Simulation summary

an extra Cu atom in amorphous GeSe2, charge +1, mean over cells; r2SCAN+rVV10 on r2SCAN geometries (remark: not checked against measurements; a learned potential made the glass; the guest binds to a flaw of the glass in some cells); effective migration barrier over 10 Å, measured from the lowest site: 0.86 eV
pair of neutral Ne and Ba atoms in vacuum, lowest-energy state found, zero impact parameter, as a function of c.m. collision energy; scalar-relativistic LDA (remark: not checked against measurements); distance of closest approach at 1 eV: 2.133 angstrom; distance of closest approach at 3 eV: 1.880 angstrom; distance of closest approach at 10 eV: 1.577 angstrom; distance of closest approach at 30 eV: 1.276 angstrom; distance of closest approach at 100 eV: 0.977 angstrom; distance of closest approach at 300 eV: 0.748 angstrom
gaseous Mo(NtBu)2(NMe2)2, name: bis(tert-butylimido)bis(dimethylamido)molybdenum; binary-encounter-Bethe (BEB) theory on Hartree-Fock orbitals with an ωB97M-V threshold (remark: not checked against measurements; Hartree-Fock's electronic state may differ from DFT's); Maxwellian electron-impact ionization rate coefficient at T_e = 2 eV: 1.4e-15 m³/s; Maxwellian electron-impact ionization rate coefficient at T_e = 3 eV: 9.1e-15 m³/s; Maxwellian electron-impact ionization rate coefficient at T_e = 5 eV: 5.6e-14 m³/s; Maxwellian electron-impact ionization rate coefficient at T_e = 10 eV: 3e-13 m³/s
pair of neutral H and Bi atoms in vacuum, lowest electronic state obtained, classical binary collision, repulsive part of the potential only, energy in the centre-of-mass frame; scalar-relativistic LDA (remark: not checked against measurements); cross section for momentum transfer at an energy of 100 eV: 1.33 Å²; cross section for momentum transfer at an energy of 300 eV: 0.646 Å²; cross section for momentum transfer at an energy of 1000 eV: 0.250 Å²; cross section for momentum transfer at an energy of 3000 eV: 0.0907 Å²
rhombohedral ZnInGaO4 (IGZO) (R3m, no. 160), W at the In position (W_In), ordered cell, q = +3, no phonon-electron scattering, n_def = 1e20 cm⁻³, isotropic average; PBEsol (partly with r2SCAN force constants) + T-matrix and Boltzmann transport (remark: the same calculation in r2SCAN missed its lab check on dopants that give free carriers; the defect's scattering is probably a little low; the change in the bonds probably reaches beyond the atoms calculated; the real, disordered material conducts heat much less well); lattice thermal conductivity at 300 K with a boundary scattering length of 20 nm: 4.13 W m⁻¹ K⁻¹; lattice thermal conductivity at 300 K with a boundary scattering length of 100 nm: 6.29 W m⁻¹ K⁻¹; lattice thermal conductivity at 300 K with a boundary scattering length of 1000 nm: 9.93 W m⁻¹ K⁻¹
cubic indium sesquioxide, Sc at the In position (Sc_In), charge +1, spin 1/2, on the In site with 6 O at a mean 2.19 Å, about C1 symmetry, nucleus: In with 5 O at 2.08 to 2.19 Å, 2.52 Å from the atom with the most spin; PBEsol on HSE06 geometries; indium-115 quadrupole coupling constant eQV_zz/h: -114 MHz; atomic spin population (Voronoi partitioning): -0.001 electrons
AbbA CbA-stacked antiparallel heterobilayer of PtS2 on GaS, stacking listed bottom to top, anions in uppercase, layers strained to a common in-plane lattice constant; HSE06-D3(BJ) on r2SCAN+rVV10 geometries (remark: not checked against measurements; sensitive to the layer spacing, which this method didn't relax); energy difference from the AbbA BaC stacking order: -13.09 meV per unit cell
aqueous cleavage of the Si-N bond of Si(NHSiH3)2F-NHSiH3 (a cluster model of silicon nitride) by water (helped by NH4⁺), 1 M etchant, 3 more waters treated explicitly, associative channel, distinct from the lowest-lying path found; ωB97M-V/C-PCM//B3LYP-D4 (remark: this method missed its lab check; ωB97M-V's Si-N barriers are far below those from measured etch rates); ΔG‡(25 °C, largest rise from reactants or any earlier minimum): 82.9 kJ/mol
the gas-phase dissociative ionization e⁻ + WFCl4 → WFCl3⁺ + Cl + 2 e⁻; r2SCAN-D4//ωB97X-D3(BJ) (remark: not checked against measurements); minimum energy thermochemically required for the reaction at 0 K: 11.28 eV
beta-Si3N4 (P63/m), C on N's site next to interstitial O, charge -1, on the N site with 3 Si at 1.73 to 1.74 Å, atom: C with 1 O at 1.49 Å and 3 Si at 1.84 Å, part of the defect; r2SCAN ΔSCF (remark: such values missed their lab check); C 1s XPS chemical shift vs. C on the Si site (q = 0): -5.94 eV; initial-state term of ΔE_B(C 1s) (reference: C on the Si site, defect charge 0): -5.90 eV; core-hole screening contribution to the C 1s binding-energy shift with respect to substitutional C_Si with charge 0: -0.04 eV
N on O's site in amorphous In-Ga-Zn oxide (In:Ga:Zn = 1:4:1), at an O site originally bonded to Ga at 1.82 Å, Zn at 1.96 Å, In at 2.08 Å, Fermi level at the conduction band minimum, against ½N2 and ½O2; DFT-r2SCAN (remark: a learned potential made the glass; not checked against measurements, and a related check on crystals missed; a single hole may be bound too weakly; one site in one model); energy required to form the defect in charge state 0: 4.49 eV
SnO2 (P42/mnm) heavily doped with Se to 1.1×10²¹ cm⁻³ (2.08% substitution of O), periodic array of neutral dopants, at the undoped r2SCAN lattice, site symmetry m, no spin-orbit coupling; LAK on r2SCAN geometries (remark: not checked against measurements; another form is close in energy, and other methods may prefer it); number of delocalized host-band carriers per dopant atom: 0.00